Crystal	System	Method	Remark	Result
M-phase (P21/c) ZrO2 (100) film with 4 layers of metal ions and vacuum on both sides	bare surfaces	one-shot HSE06 on r²SCAN+rVV10 orbitals and geometries	not checked against measurements	specific surface energy (mean of both faces) 1.62 J/m^2; relative energy ΔE referenced to monoclinic P21/c bulk 699.9 meV per cation
antipolar o-Hf0.5Zr0.5O2 (210) film (Pbca, freestanding, 12 cation layers thick)	indexed with a = 10.0 Å, b = 5.2 Å, c = 5.1 Å, alternating Hf/Zr layers, no adsorbates	LDA on r²SCAN+rVV10 geometries	not checked against measurements	specific surface energy (mean of both faces) 1.78 J/m^2; relative energy ΔE referenced to monoclinic P21/c bulk 367.2 meV per cation; polymorph energy of the bulk from which the slab was cut, measured from the monoclinic (P21/c) bulk 27.2 meV per cation; absolute vacuum-level difference between the two surfaces 0.16 eV